formula & space group & system & method & remark & result \\
\hline
LaPt$_4$Au$_8$ & I4/mmm & Ag substitutional on Pt, 25% Ag doping & DFT-HSE06 & - & density of states within about 0.4 eV of the Fermi level 0.254 states/eV per atom \\
α-MoB$_2$ & P6/mmm & Na substitutional on Mo, sublattice concentration 1/18 & DFT (LDA) & - & density of states within about 0.4 eV of the Fermi level 0.469 states/eV per atom \\
HfTaN2 & P-3m1 & Sn substituting for Hf, 1 in 9 & SOGGA & - & density of states within about 0.4 eV of the Fermi level 0.351 states/eV per atom \\
CaPtSi & P2$_1$3 & - & DFT (LDA) & - & density of states within about 0.4 eV of the Fermi level 0.283 states/eV per atom \\
In$_3$Sn & I4/mmm & Sb substitutional on Sn, sublattice concentration 1/8 & r2SCAN+rVV10 & doubtful & density of states within about 0.4 eV of the Fermi level 0.396 states/eV per atom \\
Ti4Bi3Sb & R3 & - & MS-PBEl & - & density of states within about 0.4 eV of the Fermi level 0.639 states/eV per atom \\
Hf$_4$Zr$_3$C$_2$N$_5$ & P1 & - & DFT-r2SCAN & - & density of states within about 0.4 eV of the Fermi level 0.264 states/eV per atom \\
FePtNi$_5$ & R3m & Co substitutional on Ni (site 3 of 5), 20% Co doping & DFT-PBEsol & - & density of states within about 0.4 eV of the Fermi level 1.208 states/eV per atom; spin polarisation near the Fermi level -58.00 %; net spin moment of the cell 7.193 μB; largest spin moment on one atom 2.594 μB \\
CaNb$_2$Ir$_2$ & I4/mmm & - & BEEF-vdW & - & density of states within about 0.4 eV of the Fermi level 0.555 states/eV per atom \\
La$_2$Ir$_4$AlSn$_3$ & P$\bar{4}$m2 & Cd substitutional on Al, sublattice concentration 1/4 & DFT-PBEsol & - & density of states within about 0.4 eV of the Fermi level 0.604 states/eV per atom \\
Hf$_4$NbC$_2$N$_3$ & C2/m & neutral N monovacancy (next to 4 Hf and 2 Nb), 30-atom supercell & DFT-r2SCAN & - & density of states within about 0.4 eV of the Fermi level 0.294 states/eV per atom \\
ScCoH3 & Cmcm & - & DFT-PBEsol & doubtful: the average over energy may be far from the value at the Fermi level itself, and can even change the other way & density of states within about 0.4 eV of the Fermi level 0.274 states/eV per atom \\
TiW$_2$NbO$_8$ & Imm2 & - & DFT-HSE06 & - & density of states within about 0.4 eV of the Fermi level 0.262 states/eV per atom \\
TiMnFeAl & F$\bar{4}$3m & - & DFT-r2SCAN & doubtful & density of states within about 0.4 eV of the Fermi level 0.560 states/eV per atom; spin polarisation near the Fermi level -9.99 %; largest spin moment on one atom 3.330 μB \\
YbCuSb & P6$_3$/mmc & - & DFT-r2SCAN & doubtful: the average over energy may be far from the value at the Fermi level itself, and can even change the other way & density of states within about 0.4 eV of the Fermi level 4.267 states/eV per atom \\
TaWMo$_2$ & Imm2 & neutral interstitial N atom, 36-atom supercell & DFT-r2SCAN & - & density of states within about 0.4 eV of the Fermi level 0.454 states/eV per atom \\